| Compound | Space group | Method | Result |
|---|---|---|---|
| MgPt₂O₄ (magnesium platinum oxide) | I4₁/a | r2SCAN | volume 11.4 Å³ per atom |
| ScTiPd3 | I4mm | r2SCAN | bulk modulus 150 GPa |